Calculated properties

## α-Ge, Hg_Ge, at the measured lattice, charge -1, spin 1/2, about Cs symmetry, nucleus: Ge with 4 Ge at 2.43 to 2.46 Å, 6.26 Å from the atom with the most spin
HSE06 results
remark: probably depends on the cell's size; sensitive to the k-mesh; the isotropic part lacks core polarization
principal HFCC A(⁷³Ge), smallest in magnitude: -1.83 MHz
⁷³Ge hyperfine principal value A_2 (ordered by magnitude): -1.85 MHz
principal ⁷³Ge HFCC of greatest magnitude: -5.08 MHz